| formula | space group | system | theory | remark | result |
|---|---|---|---|---|---|
| otherwise hydrogen-covered (110) surface of silicon | - | reaction SiCl3* + H* → SiCl2* + HCl(g) (elimination from an adsorbed fragment; the group's Cl leaves with the other site's H, and its Si atom bonds to that site) at two bonded surface atoms (Ge-SiCl3 and Ge-H), 1.25 nm² supercell | transition-state theory on HSE06-D3(BJ)//r2SCAN+rVV10 with a ωB97M-V cluster correction | not checked against measurements; the saddle may be that of another motion | log₁₀(k/s⁻¹) for barrier crossing at 400 °C -6.6; log₁₀(k/s⁻¹) for barrier crossing at 600 °C -1.8; log₁₀(k/s⁻¹) for barrier crossing at 800 °C 1.3; log₁₀(k/s⁻¹) for barrier crossing at 1000 °C 3.3 |
| amorphous indium gallium zinc oxide with an atomic ratio of In:Ga:Zn = 5:1:3 | - | In atom (with a share of the trapped electrons; neighbours O at 2.09, 2.12 and 2.24 Å; nearest metal In at 2.98 Å; 1.62 Å from the defect) at an O vacancy (charge 0; the missing O was bonded to 2 In, 1 Ga and 1 Zn; nearest metals In at 1.6 Å, In at 2.0 Å, Zn at 2.5 Å, Ga at 2.8 Å and Zn at 3.6 Å) | DFT (r2SCAN) | not checked against measurements; a learned potential made the glass; with the core hole its sign may differ | initial-state contribution to the In 1s binding energy shift from the average over In atoms in the defect-free film 0.14 eV; change in the atom's initial-state In 1s binding energy on introducing the defect 0.28 eV |
| gas-phase reaction CF3CHCHC(CF3)O → CF2CHCHC(CF3)O + F | - | - | a collision-limit estimate on ωB97M-V//PBE0-D3(BJ) with Lindemann falloff | not checked against measurements | upper-limit log10 k (k in s⁻¹) at 300 °C with 100 Pa of N2 as bath gas -22.0 |
| gas-phase reaction BMe2(nBu) → BHMe2 + C4H8 | - | C4H8: 1-butene | ωB97M(2)//PBE0-D3(BJ) | not checked against measurements | molar enthalpy of reaction, Δ_rH_m, at 298 K 129.8 kJ mol⁻¹ |
| bare Cu(111) | - | Cl atom (bonded to 3 Cu of the surface) of reacted SiHCl3 (split into Cl2HSi (on Cu) and Cl (on Cu)), coverage 1.14 per nm² | r2SCAN ΔSCF on r2SCAN+rVV10 geometries | not checked against measurements; other products may be lower | Cl 2p3/2 BE shift (after adding the work function of the surface without adsorbates, reference: Cl attached to Si in SiHCl3 vapor) -3.53 eV; Cl 2p3/2 BE shift, initial-state part (adsorbate-free surface WF added, reference: Cl bonded to Si in gas-phase SiHCl3) -0.18 eV; final-state component ΔE_final of the Cl 2p3/2 shift from Cl bonded to Si in SiHCl3 gas, after addition of the work function of the surface without adsorbate -3.35 eV |
| O_i near the a-SiO2/a-InGaZnO4 interface | - | depth of 1.1 Å in amorphous InGaZnO4 from interface 2, 3 In neighbor(s) in charge state +2, 1 Ga and 2 Zn neighbor(s) in charge state -2 | HISS | one site in one model; the defect moves or rebonds away from this site; not converged with the cell's size; the same calculation in HSE06 missed its lab check | Hubbard U of the defect level, U_eff, with q = +1 as the middle charge state 0.58 eV; Hubbard U of the defect level, U_eff, with q = -1 as the middle charge state -0.37 eV |
| cobalt disilicide | Fm-3m | suspended (111)-oriented film, 1.84 nm in thickness,, 18-atomic-layer slab, both surfaces Si-terminated, unrelaxed spacing of 0.77 Å to the subsurface Co layer, ordered H adlayer (8.2 atoms/nm²) on the top surface, T = 300 K, transport along [1-21] | DFT (r2SCAN) | not checked against measurements | G_ball/W 16.5 G₀/nm; Sharvin conductance per unit cross section GSh/A 0.695 ×10¹⁵ S/m²; conductance per unit cross section relative to bulk in the ballistic limit 0.856; electrical conductivity normalized to the bulk value for the same constant relaxation time 0.689; ballistic conductance relative to the clean film along the same crystal direction 0.855 |
| Re(0001) substrate with a pseudomorphic Rh coating | - | - | RPBE | the same calculation in r2SCAN+rVV10 missed its lab check on wetting | layer 1 addition energy per atom, relative to the equilibrium bulk metal (negative: wets) -0.64 eV; incremental formation energy per atom of layer 2 vs. unstrained bulk metal 0.22 eV; incremental formation energy per atom of layer 3 vs. unstrained bulk metal -0.02 eV; change in surface free energy from the first ML at 0 K, with the metal chemical potential set to the bulk metal -1.54 J/m2; monolayer binding energy per adatom, relative to atoms in vacuum, for the first ML (> 0 if bound) 5.63 eV; burial energy per atom of the first monolayer, below the substrate's top layer 0.62 eV |
| W(110) (clean surface) | - | reaction SiH3(NSi2H6) → SiH3* + NSi2H6*, 1.13 nm² supercell | optB88-vdW//r2SCAN+rVV10 | not checked against measurements; other bonds change too | energy change of reaction from isolated reactants to adsorbed products -4.98 eV |
| clean TiN(100) | - | MoO2Cl2 adsorbed on a full inhibitor layer of hexafluoroacetylacetone (enol) (bound by Hhfac → C5HO2F6* + ½ H2; 2.8 per nm²), supercell area 1.78 nm², p_gas = 10 Pa | transition-state theory on rev-vdW-DF2//r2SCAN+rVV10 | not checked against measurements; its electronic state is in doubt; with estimated vibrations | log10(equilibrium coverage) of the molecularly adsorbed species at 400 °C, as a fraction of sites and with reactions neglected -11.3 |
| IGZO | R3m | calcium dopant on a gallium site (Ca_Ga), modeled as ordered, q = -1 defects at 1E20/cm³, no phonon scattering by electrons or holes | HSE06 (partly with r2SCAN force constants) + T-matrix and Boltzmann transport | the same calculation in r2SCAN missed its lab check on dopants that give free carriers; the defect's scattering is probably a little low; the real, disordered material conducts heat much less well | phonon thermal conductivity normal to the c-axis at 300 K 25.1 W/(m K); c-axis lattice thermal conductivity κL at 300 K 18.2 W/(m K) |
| gas-phase reaction Al(CH3CH(CH2)CH3)2F → Al(CH3CH(CH2)CH3)2 + F | - | - | RPBE//PBE0-D3(BJ) | not checked against measurements | 298 K enthalpy of reaction 632.4 kJ mol⁻¹ |
| elemental silicon | - | nitrogen–nitrogen complex (N_Si–N_i), charge 0, C2 symmetry, atom: one of the defect's two N, with 3 Si as neighbours | DFT (r2SCAN) | - | highest single-atom vibrational wavenumber with all other atoms frozen 720 1/cm; Einstein wavenumber along the intermediate principal axis (all other atoms fixed) 645 1/cm; Einstein wavenumber along the softest principal axis (all other atoms fixed) 311 1/cm |
| single Br_Ir defect on a site 2.2 Å under the stepped (211) surface of Ir | - | - | RPBE on rescaled rev-vdW-DF2 geometries | the same calculation in rev-vdW-DF2 missed its lab check on pure metals | formation energy of substitutional Br on the Ir site relative to HBr(g) − 1/2 H2(g) and Ir(s) 4.79 eV; segregation energy E_seg with respect to the same type of site at a depth of 4.6 Å (negative if this site is favoured) -0.60 eV |
| FE o-phase HfO2 (Pca2_1) containing clusters of adjacent substitutional Al atoms (12.5% of cations) and compensating O vacancies (3.12% of O sites) | - | Hf28Al4O62 supercell, zero stress | DFT (LDA) | - | mean static relative permittivity at constant strain 20.3; static dielectric constant for E ∥ a (long axis), clamped cell 17.6; static dielectric tensor component ε22 at constant strain 21.8; ε33^S (static, polar axis c) 21.5 |
| gas-phase reaction W(CO)5(PEt3) → W(CO)4(PEt3) + CO | - | - | a collision-limit estimate on ωB97M-V//PBE0-D3(BJ) | not checked against measurements | log10(k∞,max/s⁻¹) at 200 °C -1.7; log10(k∞,max/s⁻¹) at 300 °C 1.8; log10(k∞,max/s⁻¹) at 400 °C 4.2 |